Relaxed structures from a DFT study of these cases:
- triangular 10-atom Rh islands on the (111) surface of Rh (Fm-3m); unreconstructed, one layer high on the crystal's own sites, 6×6 cell, one bounded by A steps (square microfacets) and one by B steps (triangular microfacets)
- a triangular 10-atom Rh island on the (111) surface of Rh (Fm-3m); unreconstructed, one layer high on the crystal's own sites, 6×6 cell

They can include metastable forms, forms that only their symmetry keeps from distorting, and reference structures, such as a clean host or a free molecule. Many lattices were held, and may come from another functional.

A slab (154 Rh atoms), relaxed in PBEsol with the first 72 atoms held:
154
Lattice="16.0117 0 0 8.0059 13.8666 0 0 0 20.5" pbc="T T F"
Rh 0 0 5.482
Rh 2.669 0 5.482
Rh 5.337 0 5.482
Rh 8.006 0 5.482
Rh 10.674 0 5.482
Rh 13.343 0 5.482
Rh 1.334 2.311 5.482
Rh 4.003 2.311 5.482
Rh 6.672 2.311 5.482
Rh 9.34 2.311 5.482
Rh 12.009 2.311 5.482
Rh 14.677 2.311 5.482
Rh 2.669 4.622 5.482
Rh 5.337 4.622 5.482
Rh 8.006 4.622 5.482
Rh 10.674 4.622 5.482
Rh 13.343 4.622 5.482
Rh 16.012 4.622 5.482
Rh 4.003 6.933 5.482
Rh 6.672 6.933 5.482
Rh 9.34 6.933 5.482
Rh 12.009 6.933 5.482
Rh 14.677 6.933 5.482
Rh 17.346 6.933 5.482
Rh 5.337 9.244 5.482
Rh 8.006 9.244 5.482
Rh 10.674 9.244 5.482
Rh 13.343 9.244 5.482
Rh 16.012 9.244 5.482
Rh 18.68 9.244 5.482
Rh 6.672 11.555 5.482
Rh 9.34 11.555 5.482
Rh 12.009 11.555 5.482
Rh 14.677 11.555 5.482
Rh 17.346 11.555 5.482
Rh 20.015 11.555 5.482
Rh 1.334 0.77 7.661
Rh 4.003 0.77 7.661
Rh 6.672 0.77 7.661
Rh 9.34 0.77 7.661
Rh 12.009 0.77 7.661
Rh 14.677 0.77 7.661
Rh 2.669 3.081 7.661
Rh 5.337 3.081 7.661
Rh 8.006 3.081 7.661
Rh 10.674 3.081 7.661
Rh 13.343 3.081 7.661
Rh 16.012 3.081 7.661
Rh 4.003 5.393 7.661
Rh 6.672 5.393 7.661
Rh 9.34 5.393 7.661
Rh 12.009 5.393 7.661
Rh 14.677 5.393 7.661
Rh 17.346 5.393 7.661
Rh 5.337 7.704 7.661
Rh 8.006 7.704 7.661
Rh 10.674 7.704 7.661
Rh 13.343 7.704 7.661
Rh 16.012 7.704 7.661
Rh 18.68 7.704 7.661
Rh 6.672 10.015 7.661
Rh 9.34 10.015 7.661
Rh 12.009 10.015 7.661
Rh 14.677 10.015 7.661
Rh 17.346 10.015 7.661
Rh 20.015 10.015 7.661
Rh 8.006 12.326 7.661
Rh 10.674 12.326 7.661
Rh 13.343 12.326 7.661
Rh 16.012 12.326 7.661
Rh 18.68 12.326 7.661
Rh 21.349 12.326 7.661
Rh 2.665 1.539 9.821
Rh 5.337 1.544 9.811
Rh 8.009 1.539 9.821
Rh 10.677 1.541 9.812
Rh 13.343 1.547 9.808
Rh 16.009 1.541 9.812
Rh 4.006 3.85 9.811
Rh 6.668 3.85 9.811
Rh 9.336 3.842 9.818
Rh 12.007 3.843 9.807
Rh 14.679 3.843 9.807
Rh 17.35 3.842 9.818
Rh 5.337 6.167 9.821
Rh 7.996 6.164 9.818
Rh 10.669 6.16 9.803
Rh 13.343 6.157 9.801
Rh 16.018 6.16 9.803
Rh 18.691 6.164 9.818
Rh 6.673 8.476 9.812
Rh 9.332 8.477 9.807
Rh 12.003 8.477 9.801
Rh 14.683 8.477 9.801
Rh 17.355 8.477 9.807
Rh 20.013 8.476 9.812
Rh 8.011 10.782 9.808
Rh 10.667 10.791 9.807
Rh 13.343 10.792 9.803
Rh 16.019 10.791 9.807
Rh 18.675 10.782 9.808
Rh 21.349 10.785 9.808
Rh 9.339 13.094 9.812
Rh 12.003 13.105 9.818
Rh 14.684 13.105 9.818
Rh 17.347 13.094 9.812
Rh 20.015 13.096 9.808
Rh 22.683 13.096 9.808
Rh 0.016 0.009 11.935
Rh 10.658 0.009 11.935
Rh 13.343 0.025 11.916
Rh 10.675 4.624 11.944
Rh 13.343 4.622 11.945
Rh 16.011 4.624 11.944
Rh 9.342 6.933 11.944
Rh 12.011 6.934 11.941
Rh 14.675 6.934 11.941
Rh 17.344 6.933 11.944
Rh 5.337 9.226 11.935
Rh 10.674 9.245 11.945
Rh 13.343 9.242 11.941
Rh 16.012 9.245 11.945
Rh 6.693 11.543 11.916
Rh 19.993 11.543 11.916
Rh 12.01 11.554 11.944
Rh 14.676 11.554 11.944
Rh 5.337 0 11.95
Rh 4.011 2.316 11.966
Rh 6.664 2.316 11.966
Rh 9.338 2.334 12.016
Rh 12.013 2.347 12.019
Rh 14.673 2.347 12.019
Rh 17.348 2.334 12.016
Rh 2.669 4.622 11.95
Rh 5.337 4.613 11.966
Rh 8.006 4.622 11.95
Rh 6.691 6.92 12.016
Rh 19.996 6.92 12.016
Rh 8.039 9.23 12.019
Rh 18.647 9.23 12.019
Rh 9.369 11.534 12.019
Rh 17.317 11.534 12.019
Rh 10.695 13.857 12.016
Rh 15.991 13.857 12.016
Rh 1.242 0.717 14.01
Rh 9.432 0.717 14.01
Rh 12.04 0.701 14.03
Rh 14.646 0.701 14.03
Rh 5.337 7.81 14.01
Rh 6.627 10.077 14.03
Rh 20.059 10.077 14.03
Rh 7.93 12.333 14.03
Rh 18.756 12.333 14.03
Rh 21.349 12.326 14.06

A slab (154 Rh atoms), relaxed in PBEsol with the first 72 atoms held:
154
Lattice="16.0117 0 0 8.0059 13.8666 0 0 0 20.5" pbc="T T F"
Rh 0 0 5.482
Rh 2.669 0 5.482
Rh 5.337 0 5.482
Rh 8.006 0 5.482
Rh 10.674 0 5.482
Rh 13.343 0 5.482
Rh 1.334 2.311 5.482
Rh 4.003 2.311 5.482
Rh 6.672 2.311 5.482
Rh 9.34 2.311 5.482
Rh 12.009 2.311 5.482
Rh 14.677 2.311 5.482
Rh 2.669 4.622 5.482
Rh 5.337 4.622 5.482
Rh 8.006 4.622 5.482
Rh 10.674 4.622 5.482
Rh 13.343 4.622 5.482
Rh 16.012 4.622 5.482
Rh 4.003 6.933 5.482
Rh 6.672 6.933 5.482
Rh 9.34 6.933 5.482
Rh 12.009 6.933 5.482
Rh 14.677 6.933 5.482
Rh 17.346 6.933 5.482
Rh 5.337 9.244 5.482
Rh 8.006 9.244 5.482
Rh 10.674 9.244 5.482
Rh 13.343 9.244 5.482
Rh 16.012 9.244 5.482
Rh 18.68 9.244 5.482
Rh 6.672 11.555 5.482
Rh 9.34 11.555 5.482
Rh 12.009 11.555 5.482
Rh 14.677 11.555 5.482
Rh 17.346 11.555 5.482
Rh 20.015 11.555 5.482
Rh 1.334 0.77 7.661
Rh 4.003 0.77 7.661
Rh 6.672 0.77 7.661
Rh 9.34 0.77 7.661
Rh 12.009 0.77 7.661
Rh 14.677 0.77 7.661
Rh 2.669 3.081 7.661
Rh 5.337 3.081 7.661
Rh 8.006 3.081 7.661
Rh 10.674 3.081 7.661
Rh 13.343 3.081 7.661
Rh 16.012 3.081 7.661
Rh 4.003 5.393 7.661
Rh 6.672 5.393 7.661
Rh 9.34 5.393 7.661
Rh 12.009 5.393 7.661
Rh 14.677 5.393 7.661
Rh 17.346 5.393 7.661
Rh 5.337 7.704 7.661
Rh 8.006 7.704 7.661
Rh 10.674 7.704 7.661
Rh 13.343 7.704 7.661
Rh 16.012 7.704 7.661
Rh 18.68 7.704 7.661
Rh 6.672 10.015 7.661
Rh 9.34 10.015 7.661
Rh 12.009 10.015 7.661
Rh 14.677 10.015 7.661
Rh 17.346 10.015 7.661
Rh 20.015 10.015 7.661
Rh 8.006 12.326 7.661
Rh 10.674 12.326 7.661
Rh 13.343 12.326 7.661
Rh 16.012 12.326 7.661
Rh 18.68 12.326 7.661
Rh 21.349 12.326 7.661
Rh 2.676 1.545 9.804
Rh 5.337 1.544 9.828
Rh 7.999 1.545 9.804
Rh 10.663 1.545 9.813
Rh 13.343 1.542 9.806
Rh 16.024 1.545 9.813
Rh 9.334 3.849 9.819
Rh 12.006 3.849 9.806
Rh 14.68 3.849 9.806
Rh 17.353 3.849 9.819
Rh 4.006 3.85 9.828
Rh 6.669 3.85 9.828
Rh 5.337 6.155 9.804
Rh 8 6.159 9.819
Rh 10.669 6.16 9.801
Rh 13.343 6.163 9.8
Rh 16.017 6.16 9.801
Rh 18.686 6.159 9.819
Rh 6.669 8.462 9.813
Rh 9.337 8.473 9.806
Rh 12.009 8.474 9.8
Rh 14.678 8.474 9.8
Rh 17.35 8.473 9.806
Rh 20.017 8.462 9.813
Rh 8.007 10.785 9.806
Rh 10.673 10.789 9.806
Rh 13.343 10.792 9.801
Rh 16.013 10.789 9.806
Rh 18.68 10.785 9.806
Rh 21.349 10.779 9.818
Rh 9.349 13.105 9.813
Rh 12.009 13.104 9.819
Rh 14.677 13.104 9.819
Rh 17.337 13.105 9.813
Rh 20.009 13.099 9.818
Rh 22.689 13.099 9.818
Rh 13.343 0 11.949
Rh 3.991 2.304 11.943
Rh 6.683 2.304 11.943
Rh 5.337 4.635 11.943
Rh 13.343 4.63 11.943
Rh 12.01 6.934 11.941
Rh 14.677 6.934 11.941
Rh 10.681 9.24 11.943
Rh 13.343 9.243 11.941
Rh 16.005 9.24 11.943
Rh 6.671 11.556 11.949
Rh 20.015 11.556 11.949
Rh -0.001 0 12.007
Rh 10.675 0 12.007
Rh 9.387 2.34 12.01
Rh 12.024 2.312 11.96
Rh 14.663 2.312 11.96
Rh 17.299 2.34 12.01
Rh 10.693 4.63 11.953
Rh 15.993 4.63 11.953
Rh 8.063 4.655 11.991
Rh 18.623 4.655 11.991
Rh 9.356 6.946 11.953
Rh 17.33 6.946 11.953
Rh 6.72 6.96 12.01
Rh 19.966 6.96 12.01
Rh 5.337 9.245 12.007
Rh 8.014 9.257 11.96
Rh 18.672 9.257 11.96
Rh 9.333 11.542 11.96
Rh 12.006 11.535 11.953
Rh 14.68 11.535 11.953
Rh 17.353 11.542 11.96
Rh 10.676 13.811 12.01
Rh 13.343 13.8 11.991
Rh 16.01 13.811 12.01
Rh 1.457 0.841 14.015
Rh 4.046 0.842 14.045
Rh 6.628 0.842 14.045
Rh 9.217 0.841 14.015
Rh 2.752 3.083 14.045
Rh 7.922 3.083 14.045
Rh 4.043 5.319 14.045
Rh 6.631 5.319 14.045
Rh 5.337 7.562 14.015
Rh 5.337 3.081 14.085
